Computed values

(001)-oriented monoclinic HfO2 on amorphous SiO2, Hf atom (bonded to 6 O at 1.91 to 2.20 Å; 6.0 Å from the defect's centre; 1.7 Å into the monoclinic HfO2 from the interface) at interstitial H (charge -1; 4.2 Å into the monoclinic HfO2 from the interface) in a stack by HSE06 (remark: one small model of the interface) → Hf IAO charge (ground state) 1.50 e